Computed values

When CdMgK2As2 [P-4m2, No. 115] is calculated with WC, the theoretical electronic band gap is 0.54 eV. When CsAsN2 [Fd-3m, No. 227] is calculated with PET-OMat-S (machine-learned potential), the Hill-averaged shear modulus GH is 58.78 GPa, the Young's modulus (Voigt–Reuss–Hill average) is 144.0 GPa, the c11 is 131.8 GPa, the c12 is 65.10 GPa, the c44 is 85.92 GPa and the Poisson's ratio νH in the Hill approximation is 0.225. We ran PBEsol on AlZnMoTi [Pmmm, No. 47] and found that its N(E) within ~0.2 eV of EF is 0.513 states/eV per atom, its avg. Fermi velocity vF is 4.190 10⁵ m/s, its Hill-averaged shear modulus GH is 80.24 GPa, its Young's modulus (Voigt–Reuss–Hill average) is 205.7 GPa, its ħω_p (directional average) is 4.646 eV and its product of resistivity and electron mean free path, averaged over directions is 11.67 10⁻¹⁶ Ω m². We ran MS1 on IrNaTe2 [P6_3/mmc, No. 194] (under biaxial strain of -0.75% in the (0001) plane) and found that its strain energy is 1.362 meV per atom and its avg. in-plane stress (+ = tension) is -1.060 GPa. When PtTi2Si2 [P4/mbm, No. 127] is calculated with PBEsol (remark: without LO-TO splitting), the ω_max(Γ) is 491 cm⁻¹. When Zn4V3 [P6/mmm, No. 191] is calculated with r²SCAN, the theoretical electronic band gap is 0.00 eV. When TiNbGe [I4/mmm, No. 139] (lattice fixed to that of HfTiGe) is calculated with MS-PBEl, the N(E) within ~0.2 eV of EF is 0.675 states/eV per atom. We ran HSE06 on GaGeIO6 [P312, No. 149] (lattice fixed to that of GaPbIO6) and found that its theoretical electronic band gap is 3.08 eV. When NiSrSi [P4/nmm, No. 129] (under biaxial strain of +1% in the (001) plane) is calculated with HSE06, the lowest zone-center optical phonon frequency (negative if imaginary) is 71.59 cm⁻¹. When Ga4AlP5 [R3m] is calculated with PET-MAD-S 1.6+D3(BJ) (machine-learned potential), the formation energy is -0.56 eV per atom. We ran PBEsol on AuCaO2 [C2/m, No. 12] and found that its cell volume per atom is 13.8 A^3/atom. We ran SG4 on Hg4SSe3 [Cm] and found that its formation energy is -0.16 eV per atom. When CdLi2I4 [C2/m, No. 12] is calculated with GW (G₀W₀@r2SCAN), the theoretical electronic band gap is 4.05 eV. When Zr2O [P-3m1, No. 164] is calculated with SevenNet-0 (machine-learned potential), the cell volume per atom is 15.5 A^3/atom. We ran PET-OMAD-S (machine-learned potential) on ZrGe [Cmcm, No. 63] (under biaxial strain of -3% in the (001) plane) and found that its lowest zone-center optical phonon frequency (negative if imaginary) is 116.4 cm⁻¹. We ran HSE06 on InAl3N3As [Pm] (at 8 GPa) and found that its cell volume per atom is 13.3 A^3/atom.